formula; space group; method; result
cubic antiperovskite Sr3GeO; Pm-3m; HSE; calculated electronic band gap 0.24 eV
Sc3Y4S8; C2/m, monoclinic; r²SCAN; "ε2^inter(0.5 eV) 13; ε2^inter(0.75 eV) 8.3; ε2^inter(1 eV) 4.0; ε2^inter(1.25 eV) 2.4; ε2^inter(1.5 eV) 1.6; ε2^inter(2 eV) 1.2"
SrLa(AsO4)2; I-4; r²SCAN; density ρ 5.13 g cm⁻³
BiPt3Ba6; P21/m, monoclinic; r²SCAN; "plasma frequency 1.40 eV; square root of the mean-square Fermi velocity 2.47 ×10⁵ m/s; ρ·λ 66.1 ×10⁻¹⁶ Ω m²; lowest Drude plasma frequency 1.14 eV; ωp,max 1.70 eV; product of bulk resistivity and mean free path (ρ0λ) along the optimal axis 45.8 ×10⁻¹⁶ Ω m²"
Cu4TiMg; P4/mmm, tetragonal; r²SCAN; calculated electronic band gap 0.00 eV
PdZn2; Cmcm; r²SCAN; "principal EFG component Vzz at the Pd site 3.30 ×10²¹ V/m²; quadrupole asymmetry parameter for palladium 0.75; Pd NQCC (absolute value) 52.6 MHz; highest Pd NQR frequency 14.5 MHz"
PtFe2Hf8; C2/m, monoclinic; r²SCAN; "PDOS(EF) of hafnium 5d orbitals per eV per atom of Hf 0.68; PDOS(EF) of iron 3d orbitals per eV per atom of Fe 0.57; PDOS(EF) of platinum 5d orbitals per eV per atom of Pt 0.22"
Fe4BaSb2O12; I4/m, tetragonal; r²SCAN+U; separation of the two highest valence bands in the VBM spin channel 0.02 eV
MgCuP2O7; P-1, triclinic; r²SCAN; "elastic stiffness constant C11 187 GPa; elastic stiffness constant C12 95.0 GPa; elastic stiffness constant C13 94.5 GPa; elastic stiffness constant C22 289 GPa; elastic stiffness constant C23 67.1 GPa; elastic stiffness constant C33 170 GPa"
La6RhAu2; P21/c; r²SCAN; atomic volume 32.3 Å³ per atom
In2Pt3Mg2; R-3m, rhombohedral; r²SCAN; "spectral width of the indefinite-permittivity range 0.00 eV; average interband dielectric loss factor ε″ over the 800–2500 nm band 32"
TiNi9Ge2; P4/mmm; r²SCAN; "reflectivity for light of wavelength 450 nm 58 %; reflectivity for light of wavelength 550 nm 62 %; reflectivity for light of wavelength 633 nm 66 %; reflectivity for light of wavelength 650 nm 68 %"
Co6Zr5Mg; Immm, orthorhombic; r²SCAN; "shortest Zr–Co distance 2.70 Å; shortest Mg–Co distance 2.81 Å"
Co2AgRb3Cl8; P-3m1, trigonal; r²SCAN+U+rVV10; "electron effective mass mn* (density of states) 5.1 m_e; Nc at 300 K 2.9e+20 cm⁻³; ΔE to next CB (same spin) 0.10 eV; hole eff. mass 3.1 m_e; hole DOS effective mass 5.2 m_e; VB effective density of states at 300 K 3e+20 cm⁻³"
Sc5GeS5; C2/m, monoclinic; r²SCAN; "L* (CIELAB colour) 61; CIELAB red-green coordinate a* 2; CIELAB yellow-blue coordinate b* 0.00; CIELAB chroma C* 2"
RbGeBr2Cl; P4/mmm, tetragonal; r²SCAN+rVV10; "VBM-referenced center of mass of the occupied Br 4p partial DOS -3.81 eV; Cl 3p orbital occupancy per atom 5.5; VBM-referenced center of mass of the occupied Cl 3p partial DOS -4.19 eV"